First-principles data

formula & symmetry & theory & calculated band gap [eV] & experiment \\
\hline
NaGaAs & #12 & TM & 0.29 & - \\
HPC-bismuth trioxide & - & DFT-r2SCAN & 1.88 & Bi2O3 (phase not stated): band gap = 2.8 eV (300 K, direct) \\